{"formula": "monoclinic BaSr3Sn4O12", "sg": "Pm, No. 6", "xc": "DFT (r2SCAN)", "ratio of bulk to shear moduli (K/G)": 1.98, "compressional wave velocity [km/s]": 6.39, "transverse wave speed c_T [km/s]": 3.51, "mean acoustic wave velocity [km/s]": 3.91, "θ_Debye [K]": 489, "κ_min [W/m·K]": 1.3}
{"formula": "tetragonal Zr4NbZn5", "sg": "P4/mmm, No. 123", "xc": "DFT (r2SCAN)", "mean Bader basin volume V_Bader of Zr [Å³]": 16.7, "mean Bader basin volume V_Bader of Nb [Å³]": 17.4, "mean Bader basin volume V_Bader of Zn [Å³]": 19.0}
{"formula": "monoclinic Ca2Pt2Ag", "sg": "C2/c, No. 15", "xc": "DFT (r2SCAN)", "DOS at E_F with SOC [per eV per atom]": 0.32}
{"formula": "monoclinic V2Ni6Rh", "sg": "C2/m, No. 12", "xc": "DFT (r2SCAN)", "V_zz(V) [×10²¹ V/m²]": 0.51, "asymmetry parameter of the electric field gradient at V": 0.34, "size of the V NMR quadrupolar coupling C_Q [MHz]": 0.639, "highest nuclear quadrupole resonance frequency of vanadium [MHz]": 0.135, "V_zz(Rh) [×10²¹ V/m²]": -11.1, "asymmetry parameter of the electric field gradient at Rh": 0.01}
{"formula": "monoclinic CsBiN", "sg": "C2/m, No. 12", "xc": "r2SCAN+rVV10", "reflectivity (450 nm) [%]": 25, "reflectivity (550 nm) [%]": 26, "reflectivity (633 nm) [%]": 29, "reflectivity (650 nm) [%]": 30}
{"formula": "monoclinic YCuS2", "sg": "P2/m, No. 10", "xc": "DFT (r2SCAN)", "nearest-neighbour Cu–S distance [Å]": 2.31, "nearest-neighbour Y–S distance [Å]": 2.72}
{"formula": "tetragonal PtO", "sg": "P42/mmc, No. 131", "xc": "DFT (r2SCAN)", "mean Bader basin volume V_Bader of Pt [Å³]": 16.9, "mean Bader basin volume V_Bader of O [Å³]": 8.8}
{"formula": "monoclinic BaSr2IrO6", "sg": "P21/c, No. 14", "xc": "DFT (r2SCAN)", "AFM–PM transition temperature T_N [K]": 38, "mean-field estimate of the ordering temperature [K]": 57, "paramagnetic Curie–Weiss temperature [K]": -109, "spin-wave bandwidth [meV]": 14, "maximum magnon propagation speed [km/s]": 11, "velocity of the slowest spin waves [km/s]": 4.1}